DFT results

PET-OMat-S (machine-learned potential) run on AgInSn (space group F-43m) (remark: without LO-TO splitting) finished: highest Γ-point phonon frequency = 118 cm^-1
SevenNet-l3i5 (machine-learned potential) run on Sc₃AlO₆ (space group R3) (remark: without LO-TO splitting) finished: highest Γ-point phonon frequency = 645 cm^-1
PET-OMat-S (machine-learned potential) run on Rb2KAg3Sb2 (space group R-3m) (remark: without LO-TO splitting) finished: highest Γ-point phonon frequency = 186 cm^-1
SevenNet-0 (machine-learned potential) run on Ca₂In₃GaB₄O₁₄ (space group R3) (remark: without LO-TO splitting) finished: highest Γ-point phonon frequency = 1212 cm^-1
PET-OMAD-S (machine-learned potential) run on PtS (platinum monosulfide) (space group P4₂/mmc), -1.5% biaxial strain in the (001) plane (remark: without LO-TO splitting) finished: highest Γ-point phonon frequency = 463 cm^-1
r2SCAN meta-GGA run on InGa3Al2N6 (space group C222), -1% biaxial strain in the (001) plane (remark: without LO-TO splitting) finished: highest Γ-point phonon frequency = 735 cm^-1
DFT-LDA run on HgPbSe (space group P3m1) (remark: without LO-TO splitting) finished: highest Γ-point phonon frequency = 115 cm^-1
PET-MAD-S 1.6 (machine-learned potential) run on Mg2PbZn2Te5 (space group R3m) (remark: without LO-TO splitting) finished: highest Γ-point phonon frequency = 281 cm^-1